Calculated properties

MoC (space group P-6m2), F trapped at a vacancy of Mo, F next to 5 Mo and 4 C, host C displaced off the lattice sites, including the vacancy's formation, F taken from F2 gas, removed Mo referred to the pure element / r2SCAN+rVV10 on rescaled r2SCAN geometries (remark: not checked against measurements) / energy of solution ΔE_sol (ZPE not included): 4.12 eV / solution energy with zero-point vibrational energy (ZPVE) evaluated at the r2SCAN level: 4.15 eV
HfC (space group Fm-3m, cubic), substitutional In on the C site / optB86b-vdW on r2SCAN geometries (remark: not checked against measurements) / dissolution energy of In with bulk In and diamond as reference states: 6.53 eV
SiH3SiH2SiH2 adsorbed on the silicon-terminated (112) face of tetragonal WSi2 already carrying 14.5 silicon adatoms per square nanometer, 1.24 nm² surface supercell / RPBE//rev-vdW-DF2 (remark: the same calculation in rev-vdW-DF2 missed its lab check on clean surfaces; an adsorbed state may be short-lived; the search may have missed a lower arrangement of the layer) / energy of formation from SiH4(g) and H2(g): -0.11 eV / ΔΔE_ads vs. clean surface (positive = weaker binding): 0.12 eV
Cu (space group Fm-3m, cubic), cleavage along a (100) plane decorated with B interstitials, Γ_B = 3.92 nm⁻² (1 per 4 primitive 2D cells), cell charge q = 0, cleavage between atomic planes spaced by 1.79 Å, pre-cleavage state with B in the host / r2SCAN (remark: estimated from the stress that remains) / expansion perpendicular to the sheet: 0.30 angstrom
alpha-quartz SiO2 (space group P3221), Cd on Si's site, charge +2, spin 2, about C2 symmetry, nucleus: O with 1 Si at 1.68 Å and 1 Cd at 2.13 Å, with the most spin, mean of 4 alike / r2SCAN on HSE06 geometries (remark: a lower, rearranged state exists; the ground state is unsure) / ¹⁷O quadrupolar coupling constant CQ: -12.2 MHz / local spin population from Voronoi analysis: 0.800 electrons
amorphous In-Zn oxide (In:Zn = 2:1), In atom (bonded to 6 O; 3.84 Å from the defect) at an O vacancy holding one H (charge +1; as H on metal; the missing O was bonded to 2 In and 1 Zn; nearest metals Zn at 1.8 Å, In at 2.1 Å, In at 2.6 Å, In at 3.7 Å and Zn at 3.8 Å) / r2SCAN (remark: not checked against measurements; a learned potential made the glass; includes a lasting rearrangement of the glass; without the cell's charged background, about 0.2 eV higher per unit of positive charge; with the core hole its sign may differ) / In 1s BE shift (initial state only) vs. mean In BE of the defect-free film: -0.20 eV / initial-state chemical shift of the In 1s XPS binding energy from the same atom's defect-free value: 0.14 eV
CdTe, Ag–Cl complex (Ag_Cd–Cl_Te), charge 0, C3v symmetry, atom: the defect's Cl, with 3 Cd as neighbours / HSE06 at r2SCAN's lattice / Einstein wavenumber ν̃_E in the stiffest direction with the remaining atoms held fixed (supercell of 64 sites, one k-point): 128 cm^-1
amorphous In-Ga-Zn-O (In:Ga:Zn = 1:1:2), O atom (of a hydroxyl; neighbours Zn at 2.00 Å (which has 4 O), Zn at 2.05 Å (3 O), Zn at 2.05 Å (6 O); H at 0.980 Å; 0.98 Å from the defect) at interstitial H (charge -1; as a hydroxyl; nearest metals Zn at 2.5 Å, Zn at 2.5 Å, Zn at 2.7 Å, Ga at 2.8 Å and In at 3.1 Å) / r2SCAN ΔSCF (remark: a learned potential made the glass; it may ionize in a larger cell; metals trap two of the electrons, and in HSE06 such forms are almost never as stable as charge +1; includes a lasting rearrangement of the glass; without the cell's charged background, about 0.2 eV higher per unit of positive charge) / oxygen 1s core-level binding energy minus its mean value in the film without defects: 0.76 eV
Aurivillius-phase SrBi2Ta2O9 (space group Cmc21), Na on Sr's site / r2SCAN with HSE06 band edges (remark: this method missed its lab check) / highest stable charge state: 1 e / lowest thermodynamically stable charge state: -1 e
clean (2×2)-reconstructed GaN(0001) with gallium adatoms, neutral Y atom on Ga's site, surface cell area 1.05 nm² / rev-vdW-DF2//r2SCAN+rVV10 (remark: r2SCAN+rVV10 missed its lab check; includes a rearrangement of the surface; the dopant has lost some of that site's bonds) / segregation energy from the fifth atomic layer to an adatom's place (negative if favourable): 1.60 eV
Co (space group Fm-3m, cubic), P diffusing interstitially, ferromagnetic, PH3 and H2 partial pressures of 1 bar each, assuming a dilute solution and no compound formation / r2SCAN + harmonic transition-state theory on rescaled RPBE geometries and vibrations (remark: not checked against measurements; this functional tends to overestimate metals' moments) / common logarithm of the permeability coefficient in atoms per metre per second at 100 °C: -23.4 / common logarithm of the permeability coefficient in atoms per metre per second at 400 °C: -2.4 / common logarithm of the permeability coefficient in atoms per metre per second at 800 °C: 7.6
the aqueous oxidation of the Ge-Ge bond of GeH-Ge at a corner of a ten-atom cage cut from germanium and capped with H, as on a (111) face (a cluster model of germanium) by HO2⁻, 3 further explicit waters, etchant at 1 mol/L, multistep oxidation / ωB97M-V/SMD//B3LYP-D4 (remark: this method missed its lab check; ωB97M-V's barriers for Ge and SiGe are far above those from measured etch rates) / ΔG‡(25 °C, largest rise from reactants or any earlier minimum): 117.7 kJ mol⁻¹ / log10 of the Eyring rate constant per bond (s⁻¹) at 25 °C and 1 M etchant: -7.8 / log10 of the bimolecular Eyring rate constant per bond (L mol⁻¹ s⁻¹, 25 °C, dilute limit): -7.8
amorphous In-Ga-Zn-O (In:Ga:Zn = 10:1:1), O atom (neighbours In at 2.04 Å (which has 5 O), In at 2.07 Å (5 O), In at 2.15 Å (6 O); 2.74 Å from the defect) at an O vacancy holding one H (charge -1; as H on metal; the missing O was bonded to 3 In and 1 Zn; nearest metals In at 2.1 Å, In at 2.1 Å, Zn at 2.2 Å, In at 2.6 Å and Zn at 3.7 Å) / r2SCAN ΔSCF (remark: not checked against measurements; a learned potential made the glass; it may ionize in a larger cell; metals trap two of the electrons, and in HSE06 such forms are almost never as stable as charge +1; without the cell's charged background, about 0.2 eV higher per unit of positive charge) / oxygen 1s core-level binding energy minus its mean value in the film without defects: -0.27 eV
bilayer of GaSe-type Ga2SSe (Se-Ga-Ga-S from the bottom) on PtSe2 midway between AbC AccA and AbC BaaB stacking, bottom-up stacking notation, uppercase anions, strained into a commensurate 1×1 cell / HSE06-D3(BJ) on r2SCAN+rVV10 geometries (remark: not checked against measurements; sensitive to the layer spacing, which this method didn't relax) / energy relative to AbC AccA stacking: 26.39 meV per unit cell
reaction Rh(MeCp)(chd)* → Rh(cyclo[C(CH2)CHCHCHCH])(chd)* + H* on Rh(111) precovered with 10.2 H per nm², 1.57 nm² cell, chd: 1,3-cyclohexadiene / r2SCAN+rVV10//rev-vdW-DF2 (remark: the same calculation in rev-vdW-DF2 missed its lab check on clean surfaces' barriers; any barrier to entering the layer is left out; the slab's lower magnetic state isn't used) / energy of the activated complex relative to the reactant in the gas phase: -1.26 eV
amorphous In-Ga-O with In:Ga = 1:2, 15 O atoms (those within 4 Å of the defect) at an O vacancy holding one H (charge -1; as H on metal; the missing O was bonded to 2 In and 1 Ga; nearest metals In at 1.6 Å, Ga at 1.8 Å, In at 2.5 Å, Ga at 3.1 Å and Ga at 3.3 Å) / r2SCAN (remark: not checked against measurements; a learned potential made the glass; metals trap two of the electrons, and in HSE06 such forms are almost never as stable as charge +1; without the cell's charged background, about 0.2 eV higher per unit of positive charge) / average initial-state O 1s BE shift vs. the same atoms in the defect-free cell: -0.17 eV
bond-breaking step N2O* → N2* + oxygen adatom on ruthenium (0001) with a preadsorbed CO density of 9.8 nm⁻², 1.02 nm² surface supercell / r2SCAN+rVV10//rev-vdW-DF2 (remark: the same calculation in rev-vdW-DF2 missed its lab check on clean surfaces' barriers) / reaction barrier measured from the adsorbed reactant: 0.54 eV / reverse activation barrier from the separately adsorbed products: 3.43 eV / energy of the activated complex relative to the reactant in the gas phase: -0.39 eV / ΔEa,app (covered − clean), with gas-phase reference states: 1.05 eV
amorphous InGaZnO4, O atom (neighbours Ga at 1.87 Å (which has 5 O), In at 1.99 Å (5 O), In at 2.17 Å (6 O); 2.56 Å from the defect) at an O vacancy (charge +2; the missing O was bonded to 2 In and 2 Ga; nearest metals In at 2.2 Å, Ga at 2.3 Å, Ga at 2.4 Å, In at 2.7 Å and Ga at 3.3 Å), 1 eV broadening, energy scale calibrated to ZnO's measured peak / LAK with a full core hole on r2SCAN geometries (remark: not checked against measurements; a learned potential made the glass) / oxygen K-edge photoabsorption cross section at peak 1 of 3: 0.64 Mb / O K-edge XAS intensity at the top of peak 2 of 3 (as a cross section): 0.97 Mb / photoabsorption cross-section σ at the 3rd of 3 O K-edge peaks: 0.71 Mb
4H-SiC, B–Mg complex (B_Si–Mg_Si), 4H polytype, charge 0, spin 3/2, on the quasi-cubic site of Si and the quasi-cubic site of Si, about C1 symmetry, nucleus: C with 3 Si at 1.85 to 1.87 Å and 1 Mg at 2.15 Å, 3.63 Å from the atom with the most spin / HSE06 (remark: the ground state is unsure) / ¹³C hyperfine tensor eigenvalue with the smallest absolute value: -0.06 MHz / intermediate-magnitude principal value of the ¹³C hyperfine tensor: 0.14 MHz / principal ¹³C hyperfine coupling constant of largest magnitude: 38.2 MHz / part of the ¹³C hyperfine constant a_iso due to core-electron spin polarization: -15.0 MHz
amorphous In-Ga-O with In:Ga = 2:1, O atom (bonded to 3 In at 2.07 to 2.24 Å), quenched structure 8, no defects / r2SCAN (remark: such values missed their lab check; a learned potential made the glass) / ¹⁷O quadrupole coupling C_Q (eQV_zz/h): -3.94 MHz / EFG asymmetry parameter η: 0.41
SnO2(110) (rutile, initially clean) + 4.7 HF(ads) per nm², removal of one surface atom as H2O(g), surface unit cell of 1.29 nm² / RPBE//r2SCAN+rVV10 (remark: not checked against measurements; an upper bound; sensitive to the slab's thickness) / E_removal (easiest site found, any ligands from the surface): 2.41 eV
initially clean NiSi(010) (Pnma setting, b the shortest axis) after adsorption of 21.3 O/nm², reaction 1/2 O2(g) → O(surface), surface unit cell of 1.13 nm² / rev-vdW-DF2//r2SCAN+rVV10 (remark: not checked against measurements; a rebuilt layer, which a real surface needn't reach; the starting surface has a lower form) / average reaction energy from zero to this coverage: -3.83 eV / mean energy of reaction for raising the coverage from 14.2 per nm² to this value: -3.68 eV
reaction Ru(C6H6)(chd)(g) + AlH3(N(CH3)3)(g) → RuAl(s) + C6H6(g) + 3/4 N(CH3)3(g) + 13/4 C2H4(g) + 1/4 HCN(g), chd: 1,3-cyclohexadiene / RPBE//rev-vdW-DF2 (remark: this method missed its lab check, putting depositions too far uphill) / electronic contribution to the reaction energy: -1.91 eV / thermodynamic driving force as ΔG of reaction at 200 °C, each gas at 1 bar: -4.45 eV / thermodynamic driving force as ΔG of reaction at 300 °C, each gas at 1 bar: -4.97 eV / thermodynamic driving force as ΔG of reaction at 400 °C, each gas at 1 bar: -5.49 eV
monoclinic ZrO2 (space group P21/c, monoclinic), substitutional La on the Zr site, total magnetization (μB): 1 for q = 0, 0 for q = -1 / DD-r2SCAN (remark: the same atoms are lower as another defect; the host also self-traps holes; such values missed their lab check) / optical ionization energy (vertical) for hole detrapping from charge 0: 2.76 eV
interstitial H near the interface of amorphous Al2O3 on ZnO(11-20), 5.5 Å from interface 1 on the ZnO side, binds 1 O when charged +1 and 3 Zn when charged -1 / r2SCAN (remark: one site in one model; shallow levels aren't counted) / stable charge from the valence band maximum to the conduction band minimum of ZnO: 1 e
amorphous In-Ga-Zn-O (In:Ga:Zn = 3:1:1), In atom (bonded to 5 O at 2.11 to 2.22 Å), quenched structure 8, no defects / r2SCAN (remark: such values missed their lab check, which had only other elements; a learned potential made the glass; the sign means little, as η is near 1) / ¹¹⁵In C_Q: -224 MHz / EFG asymmetry parameter η: 0.91
step in which adsorbed CCCH2CH2CHO and adsorbed O react to give adsorbed CCCH2CH2CO and adsorbed OH on Ir(100) / RPBE//rev-vdW-DF2 / E_act vs. separately adsorbed reactants: 0.37 eV
ligand-exchange pathway from WH2(O)Cl2 + BH3 to WH3(O)Cl + BH2Cl in the gas phase / ωB97M-V//ωB97X-D3(BJ) (remark: not checked against measurements) / ΔH_rxn at 298 K: -1.4 kJ mol⁻¹ / Gibbs free energy of the products relative to the reactants at 100 °C and 1 bar: -7.5 kJ mol⁻¹ / Gibbs free energy of the products relative to the reactants at 200 °C and 1 bar: -9.0 kJ mol⁻¹ / Gibbs free energy of the products relative to the reactants at 300 °C and 1 bar: -10.6 kJ mol⁻¹ / Gibbs free energy of the products relative to the reactants at 400 °C and 1 bar: -12.1 kJ mol⁻¹
amorphous In-Ga-Zn-O (In:Ga:Zn = 1:3:6), Zn atom (neighbours O at 1.90, 2.17 and 2.17 Å; H at 1.57 Å; nearest metal Zn at 2.82 Å; 1.57 Å from the defect) at interstitial H (charge -1; as H on metal; nearest metals Zn at 1.6 Å, Zn at 1.8 Å, Ga at 2.5 Å, Zn at 3.1 Å and In at 3.2 Å) / HSE06 ΔSCF on r2SCAN geometries (remark: not checked against measurements; a learned potential made the glass; usually not the lowest form at this charge; without the cell's charged background, about 0.2 eV higher per unit of positive charge) / zinc 2p core-level binding energy minus its mean value in the film without defects: 0.23 eV
Ir in place of one Al atom 5.5 Å below the Al-terminated γ-TiAl(110) surface, indices of the four-atom cell / RPBE on rescaled rev-vdW-DF2 geometries (remark: the same calculation in rev-vdW-DF2 missed its lab check on pure metals) / substitutional energy of Ir at the Al site (μ_Ir and μ_Al from the pure solids): -0.98 eV
Ta (space group P42/mnm), dissolved Mn / RPBE on r2SCAN geometries (remark: the same calculation in r2SCAN missed its lab check) / equilibrium activation enthalpy of interstitial diffusion, with its most stable site as the zero of energy: 3.01 eV
GaN, B–Mn complex (B_Ga–Mn_Ga), charge +1, spin 3/2, about C1 symmetry, nucleus: Mn with 4 N at 1.87 to 1.94 Å, part of the defect and with the most spin / r2SCAN on HSE06 geometries / local spin population from Voronoi analysis: 2.933 electrons